Task: estimate the r2SCAN on r2SCAN+rVV10 geometries result for a C atom (bonded to 3 H and Hf) of intact adsorbed Hf(MeCp)2Me(OMe) on HfO$_{2}$($\bar{1}$11) (monoclinic, hydroxylated, 2.3 terminal OH nm⁻² + 2.3 bridging OH nm⁻²) (adsorbed at an areal density of 0.76/nm²).
Answer: Bader charge of C (ground state) -0.35 e, Bader charge of C (with the core hole, counting its charge) -1.19 e and adsorbate's gain of Bader electrons with the core hole (which overstates the charge transfer) 0.10

Task: estimate the DD-PBE0 result for N-doped amorphous In-Ga-O (one N_O, In:Ga = 1:5) (relative to half a molecule each of N$_{2}$ and O$_{2}$, electron chemical potential at the CBM, O site originally bonded to Ga at 1.84, 1.84 and 1.92 Å) (remark: a learned potential made the glass; not checked against measurements, and a related check on crystals missed; one site in one model).
Answer: formation energy (charge -1) 2.62 eV

Q: What does r2SCAN+rVV10 give for an O atom (bonded to Mo; one of 2 alike) of intact adsorbed MoO2Cl2 on Si(100)-(2×1), with one OH and one H on each dimer, and every OH on the same side of the row (coverage 0.85 per nm²) (remark: at best metastable, as a reacted form is lower)?
A: The bond length O-Mo is 1.69 Å and the height above the adsorbate-free surface's top heavy atom is -0.5 Å.

Q: What does scalar-relativistic Hartree-Fock give for an isolated pair of neutral Cr and Pb atoms (lowest electronic state found, head-on collision, by centre-of-mass energy) (remark: not checked against measurements; lacks spin-orbit coupling, which matters here)?
A: The distance of closest approach (at 1 eV) is 2.253 Å, the distance of closest approach (at 3 eV) is 2.059 Å, the distance of closest approach (at 10 eV) is 1.772 Å, the distance of closest approach (at 30 eV) is 1.485 Å and the distance of closest approach (at 100 eV) is 1.176 Å.

Task: estimate the LDA result for vacancy-compensated Eu-doped Pca2₁ Hf$_{0.5}$Zr$_{0.5}$O$_{2}$, Eu on 6.25% of cation sites and vacancies on 1.56% of O sites (cell and ions relaxed to zero stress, single Hf$_{15}$Zr$_{15}$Eu$_{2}$O$_{63}$ SQS cell).
Answer: mean static permittivity (at fixed strain) 23.1, static permittivity along the long axis a (at fixed strain) 20.1, static permittivity along b (at fixed strain) 24.7 and static permittivity along the polar axis c (at fixed strain) 24.5

Q: What does r2SCAN+SOC + Boltzmann transport with a constant mean free path give for IrYGe$_{2}$ [Immm, #71] (r2SCAN-optimized geometry with lattice parameters a < b < c) (remark: the same calculation in r2SCAN missed its lab check; so anisotropic that a polycrystal's value can lie far from the mean)?
A: The apparent carrier density from the size of the mean Hall coefficient at 295 K is 1.37 ×10²² cm⁻³ and the Hall mobility at 295 K per nm of mean free path is 1.70 cm²/(V s).

Task: estimate the ωB97M-V//ωB97X-D3(BJ) result for gaseous Cu(py) (name: (pyridine)copper) (remark: not checked against measurements).
Answer: adiabatic ionization energy 5.31 eV

Q: What does rev-vdW-DF2 give for a layer of Cl adatoms on RuSi(110) (CsCl structure, mixed Ru+Si termination) (lateral cell area: 0.97 nm²)?
A: The work function (8.2 per nm²) is 6.13 eV, the mean Bader charge per adsorbate (8.2 per nm²) is -0.56 e, the work function (9.3 per nm²) is 5.95 eV, the mean Bader charge per adsorbate (9.3 per nm²) is -0.56 e, the work function (10.3 per nm²) is 5.96 eV and the mean Bader charge per adsorbate (10.3 per nm²) is -0.56 e.

Task: estimate the LDA result for polar orthorhombic (Pca21) Hf0.5Zr0.5O2 with Al on 6.25% of the cation sites and compensating vacancies on 1.56% of the O sites ((001) film at -3% biaxial strain, one quasi-random Hf15Zr15Al2O63 cell, uniform polarization reversal with the polar and spacer layers swapping roles) (remark: the same calculation in r2SCAN+rVV10 missed its lab check; real films switch at far lower fields).
Answer: intrinsic coercive field from the path's steepest slope (forward) 8.7 MV/cm and intrinsic coercive field from the path's steepest slope (backward) 5.1 MV/cm

Q: What does r2SCAN+SOC give for W$_{2}$N [I4$_{1}$/amd, #141] (remark: not checked against measurements; the phonons aren't converged; the lattice has imaginary phonons at 295 K in one or more functionals)?
A: The product ρλ of resistivity and mean free path (constant mean free path, along a) is 8.40 ×10⁻¹⁶ Ω m², the product ρλ of resistivity and mean free path (constant mean free path, along c) is 11.3 ×10⁻¹⁶ Ω m² and the product ρλ of resistivity and mean free path (constant mean free path, averaged over directions) is 9.18 ×10⁻¹⁶ Ω m².

Q: What does r2SCAN give for an In atom (bonded to 5 O and 1 H; to 5 O without the defect; 1.99 Å from the defect) at interstitial H (charge -1; as H on metal; nearest metals Ga at 1.8 Å, In at 2.0 Å, Ga at 2.8 Å, Ga at 3.0 Å and Ga at 3.2 Å) in amorphous phase of In-Ga-Zn-O with 2:3:1 cation stoichiometry (remark: not checked against measurements; a learned potential made the glass; usually not the lowest form at this charge; without the cell's charged background, about 0.2 eV higher per unit of positive charge; with the core hole its sign may differ)?
A: The initial-state In 1s binding-energy shift (relative to its element's mean in the defect-free film) is 0.01 eV and the initial-state In 1s binding-energy shift (relative to the same atom without the defect) is -0.23 eV.

Task: estimate the ωB97M-V//ωB97X-D3(BJ) result for the gas-phase dissociation HOCl⁺ → ClO⁺ + H (remark: not checked against measurements).
Answer: dissociation energy at 0 K 3.84 eV

Task: estimate the HSE06 result for interstitial Ir in β-Si3N4 [P63/m] (net spin 1 μB at charge -2 and 0 μB at charge -3, in a metastable form at charge -3) (remark: one charge is never the lowest (negative U); such barriers missed their lab check, and real ones can be far lower).
Answer: classical capture barrier from the configuration-coordinate curves (electron capture at charge -2) 0.10 eV and Marcus capture barrier (electron capture at charge -2) 0.13 eV

Task: estimate the r2SCAN+rVV10 result for rutile TiO2 with 2 Nd for Ti and 1 O vacancy in 8 formula units (lowest arrangement found, stress-free, space group P1, the ideal rutile cell's axes a ≤ b) (remark: not checked against measurements; the rutile cell is partly reconstructed).
Answer: lattice constant a 4.957 Å, lattice constant b 5.022 Å, lattice constant c 3.096 Å, volume per formula unit 37.64 Å³ and largest deviation of a cell angle from 90° 11.2 degrees

Task: estimate the scalar-relativistic r2SCAN result for an isolated pair of neutral Cu and Ru atoms (lowest electronic state found).
Answer: energy of the next electron configuration found above the lowest (0.6 Å apart) 0.19 eV, energy of the next electron configuration found above the lowest (0.7 Å apart) 0.18 eV, energy of the next electron configuration found above the lowest (0.8 Å apart) 0.12 eV, energy of the next electron configuration found above the lowest (0.9 Å apart) 0.14 eV, energy of the next electron configuration found above the lowest (1 Å apart) 0.30 eV and energy of the next electron configuration found above the lowest (1.1 Å apart) 0.51 eV

Q: What does rev-vdW-DF2 give for CHCHCHCHC(a) → CCHCHCHC(a) + H(a) on the Rh(111) facet (remark: this method missed its lab check)?
A: The activation barrier from the adsorbed reactant is 0.39 eV.

Q: What does r2SCAN (VASP) give for Ca substituting for Al at the (111) coherent twin boundary in Al [Fm$\bar{3}$m, #225] (referenced to the corresponding site in the bulk crystal) (remark: not checked against measurements; the reference site may not be converged)?
A: The site energy (0.0 Å from the fault's middle, in hexagonal stacking) is -0.051 eV, the site energy (2.3 Å from the fault's middle, in cubic stacking) is -0.144 eV, the site energy (4.6 Å from the fault's middle, in cubic stacking) is 0.050 eV and the site energy (6.9 Å from the fault's middle, in cubic stacking) is 0.027 eV.

Task: estimate the B2GP-PLYP-D3(BJ)//ωB97X-D3(BJ) result for SbF$_{2}$Br → SbFBr + F (gas phase) (remark: not checked against measurements).
Answer: bond dissociation energy at 0 K 4.71 eV

Q: What does LAK on r2SCAN geometries give for an O atom (bonded to 2 Ga and 2 Zn; to 2 Ga and 1 Zn without the defect; 3.94 Å from the defect) at interstitial H (charge -1; as H on metal; nearest metals Zn at 1.6 Å, Zn at 1.9 Å, Zn at 2.6 Å, Zn at 2.8 Å and Zn at 2.9 Å) in amorphous In-Ga-Zn oxide (In:Ga:Zn = 1:1:4) (remark: such values missed their lab check; a learned potential made the glass; usually not the lowest form at this charge; includes a lasting rearrangement of the glass)?
A: The quadrupole coupling C_Q of ¹⁷O is 4.48 MHz.

Q: What does r2SCAN give for an antimony dopant on a tin site neighboring a vacancy on the tin sublattice (Sb$_{\mathrm{Sn}}$–V$_{\mathrm{Sn}}$) in tetragonal rutile SnO$_{2}$ (charge -3, atom: O with 1 Sb at 1.89 Å and 1 Sn at 1.97 Å, 1.9 Å from the defect)?
A: The Bader charge of O (ground state) is -1.24 e and the change in the Bader charge of O (from the perfect crystal) is 0.05 e.

Task: estimate the rev-vdW-DF2//r2SCAN+rVV10 result for the reaction HF(g) → F(surface) + 1/2 H2(g) on initially bare diamond(100), with symmetric dimers (2×1), after adsorbing 11.9 F per nm² (1.01 nm² cell) (remark: r2SCAN+rVV10 missed its lab check on metals; r2SCAN+rVV10's magnetism here may be an artefact).
Answer: mean reaction energy (from zero up to this coverage) -0.94 eV

Task: estimate the harmonic transition-state theory on RPBE//rev-vdW-DF2 result for the reaction AlFI3* → AlFI2* + I* on Al/Rh-terminated RhAl(110) (remark: a bond is so stretched that an adsorbate may be little more than its pieces; the barrier may be too low, as DFT didn't follow the whole path).
Answer: log10 of the backward rate constant in s⁻¹ (300 °C, per site at unit coverages) 6.9

Q: What does BEEF-vdW on rescaled rev-vdW-DF2 geometries give for substitutional Co at a lattice site 4.6 Å below the stepped Ir(211) surface (remark: the same calculation in rev-vdW-DF2 missed its lab check on pure metals)?
A: The substitution energy (Co taken from ferromagnetic solid Co, Ir returned to solid Ir) is 0.16 eV.

Task: estimate the non-spin-polarized r2SCAN+rVV10//rev-vdW-DF2 result for the reaction SiCl3I* → SiCl3* + I* on tetragonal WSi2(112) (remark: the same calculation in rev-vdW-DF2 missed its lab check; these minima needn't be the lowest).
Answer: forward barrier from the local minimum just before the transition state 0.411 eV and reverse barrier from the local minimum just after the transition state 2.144 eV